{"compound": "low-density amorphous InGaZnO4 (5.24 g/cm³)", "system": "10 non-hydroxyl O atoms (those within 4 Å of the defect) at interstitial H (charge -1; as a hydroxyl; nearest metals Ga at 2.4 Å, Zn at 2.5 Å, Zn at 2.5 Å, In at 2.6 Å and In at 3.1 Å)", "method": "r²SCAN", "remark": "not checked against measurements; a learned potential made the glass; metals trap two of the electrons, and in HSE06 such forms are almost never as stable as charge +1; includes a lasting rearrangement of the glass; without the cell's charged background, about 0.2 eV higher per unit of positive charge", "mean O 1s ΔBE (initial state, same atoms, defective minus defect-free) [eV]": -0.30}